{"compound": "orthorhombic Ba2La2GeS3", "space_group": "No. 51", "method": "r²SCAN+rVV10", "enthalpy of formation [eV atom⁻¹]": -2.0}
{"compound": "tetragonal Cs2ZnO2", "space_group": "No. 139", "method": "r2SCAN", "mass per unit volume [g cm⁻³]": 4.50, "energy relative to competing phases [meV/atom]": 31, "cohesive energy (E_coh) [eV atom⁻¹]": 3.11}
{"compound": "trigonal Sr8Ag3Te10", "space_group": "No. 164", "method": "r2SCAN", "cell volume per atom [Å3/atom]": 35}
{"compound": "monoclinic Zn(IO3)2 (zinc iodate)", "space_group": "No. 4", "method": "PBE0", "cell volume per atom [Å3/atom]": 15}
{"compound": "RbLiMg2Al2V4Si16O48", "space_group": "P-1", "method": "HSE06", "computed Eg^dir [eV]": 4.68}
{"compound": "monoclinic double perovskite Sr2ScNbO6", "method": "r2SCAN", "mass per unit volume [g cm⁻³]": 5.19, "energy relative to competing phases [meV/atom]": -65, "cohesive energy (E_coh) [eV atom⁻¹]": 6.52}
{"compound": "tetragonal SrCu9In2", "space_group": "No. 127", "system": "(001) facet", "method": "r2SCAN", "non-dissociative NH3 adsorption energy with the r2SCAN functional [eV]": -1.00}
{"compound": "Ta3InC2S2", "space_group": "P63/mmc", "method": "r2SCAN", "enthalpy of formation [eV atom⁻¹]": -0.8}
{"compound": "monoclinic ordered Hg0.5Cd0.25Zn0.25Se0.25S0.75", "space_group": "No. 8", "method": "r2SCAN", "net magnetic moment μ [μB/atom]": 0.0}
{"compound": "orthorhombic TiSnO4", "space_group": "No. 51", "method": "r²SCAN+U", "enthalpy of formation [eV atom⁻¹]": -2.6}
{"compound": "hexagonal InAlO3", "space_group": "No. 194", "method": "r2SCAN", "K0 [GPa]": 208}
{"compound": "monoclinic KHf2S4", "space_group": "No. 11", "system": "(001) facet", "method": "PBEsol", "work function [eV]": 1.0}
{"compound": "tetragonal Ba2Nd2Cd2H", "space_group": "No. 115", "method": "r²SCAN+rVV10", "K0 [GPa]": 28}
{"compound": "rhombohedral Pd4Bi", "space_group": "No. 166", "system": "(20-25) facet", "method": "r2SCAN", "work function [eV]": 4.6}
{"compound": "orthorhombic Hf(BH4)2F2", "space_group": "No. 42", "method": "r²SCAN+rVV10", "mass per unit volume [g cm⁻³]": 3.42, "cohesive energy (E_coh) [eV atom⁻¹]": 3.98}
{"compound": "orthorhombic Mn5Co4Au4Sn", "space_group": "No. 65", "method": "r2SCAN", "net magnetic moment μ [μB/atom]": 0.0}